Calculated properties

According to r²SCAN ΔSCF on r²SCAN+rVV10 geometries, an N atom (in C4H12NSi; bonded to H, C and Si, and to Hf of the surface) of reacted SiH2(NHtBu)2 (split into C4H12NSi (on Hf and O) and C4H10N (on Hf)) on clean monoclinic HfO2(-111) slab (adsorbed at a surface density of 0.76 × 10¹⁴ per cm²) (remark: its lab check passed, but had no case like this; other products may be lower) has a core-level N 1s binding energy (from the vacuum level of the adsorbate-free surface, calibrated to one measured line) of 404.58 eV.